Simulation summary

RuNiSi2 [P21], iron atom occupying a ruthenium lattice site (Fe(Ru)), 25% Fe
functional: PBEsol
lattice constant a: 4.528 Å
lattice constant b: 4.561 Å
lattice constant c: 4.526 Å
mean distance from the doped site to its 13 nearest neighbours: 2.576 Å
change in volume per atom: -2.331 %

ordered Ge0.625Si0.375 [P3m1]
functional: PBEsol
lattice constant a: 3.943 Å
lattice constant c: 25.87 Å

ordered Al0.25Ga0.75Sb [P-43m], tin atom occupying an aluminum lattice site (Sn(Al)), 1 in 4
functional: PBE
lattice constant a: 6.268 Å
mean distance from the doped site to its 4 nearest neighbours: 2.857 Å
change in volume per atom: 2.551 %

CoNi3Si8 [Cmmm], arsenic atom occupying a silicon lattice site (As(Si)) (next to 2 Co, 2 Ni and 6 Si), 12.5% As
functional: PBEsol
lattice constant a: 7.649 Å
lattice constant b: 10.88 Å
lattice constant c: 3.824 Å
mean distance from the doped site to its 10 nearest neighbours: 2.592 Å
change in volume per atom: 3.713 %

TiMoSe4 [P-6m2]
functional: r²SCAN+D3(BJ)
lattice constant a: 3.386 Å
lattice constant c: 12.82 Å

Ba2CuO3 [Immm]
functional: PBEsol
lattice constant a: 3.783 Å
lattice constant b: 4.099 Å
lattice constant c: 12.95 Å
density: 6.385 g/cm³
mean distance to the nearest neighbour: 2.186 Å
shortest distance between two atoms: 1.909 Å

MnFeB8 [P2/m]
functional: PBE
lattice constant a: 4.559 Å
lattice constant b: 2.983 Å
lattice constant c: 5.307 Å
density: 4.539 g/cm³
mean distance to the nearest neighbour: 1.768 Å
β of the conventional cell: 90.07 °

RuCoNi2Si8 [P4/mmm]
functional: PBE
lattice constant a: 5.511 Å
lattice constant c: 5.402 Å